Computed values

crystal  system  functional  remark  A_iso(¹³C) [MHz]  axial component b of the carbon-13 hyperfine tensor (A∥ = a + 2b) [MHz]  net unpaired spin inside the atomic Voronoi polyhedron [electrons]
4H-silicon carbide  B–F defect pair (B_C–F_i), 4H polytype, charge -1, spin 1/2, on the quasi-cubic site of C, about Cs symmetry, nucleus: C with 4 Si at 1.86 to 1.93 Å, 4.49 Å from the atom with the most spin  PBEsol on HSE06 geometries  this charge is never the stable one  4.42  2.24  0.019
cubic diamond (carbon)  Be-vacancy complex (BeC–VC), charge +1, spin 1/2, about Cs symmetry, nucleus: C with 3 C at 1.50 to 1.51 Å, 4.1 Å from the atom with the most spin  DD-PBE0 on HSE06 geometries  may not be the lowest state of this charge  63.0  25.8  0.233